First-principles data

1. MnP-type platinum monogermanide (Pnma, orthorhombic): DFT (r2SCAN) density of electronic states g(E) within roughly 0.2 eV on either side of the Fermi level 0.234 states/eV per atom
2. Al₃Cu (Pm-3m, cubic): WC+SOC (remark: doubtful) density of electronic states g(E) within roughly 0.2 eV on either side of the Fermi level 0.358 states/eV per atom, Fermi-surface average of vF 12.14 10⁵ m/s
3. CuAl7 (C2/m), -2.4% biaxial strain in the (001) plane: DFT-PBEsol density of electronic states g(E) within roughly 0.2 eV on either side of the Fermi level 0.366 states/eV per atom, energy difference ΔE with respect to the unstrained lattice 9.072 meV per atom, direction-averaged in-plane stress σip (positive for tension) -3.641 GPa
4. ordered In₀.₅Al₀.₅Sb (Cm, monoclinic), -1% (100) biaxial strain: DFT (r2SCAN) density of electronic states g(E) within roughly 0.2 eV on either side of the Fermi level 0.398 states/eV per atom